First-principles data

| Crystal | Space group | Functional | Result |
|---|---|---|---|
| cubic Ba2BiSbO6 | - | r²SCAN | modulus of rigidity 65 GPa; modulus of elasticity in tension 169 GPa |
| NaAuHfO3 | P2_1/m, No. 11 | r²SCAN | calculated minimum direct energy gap 3.07 eV |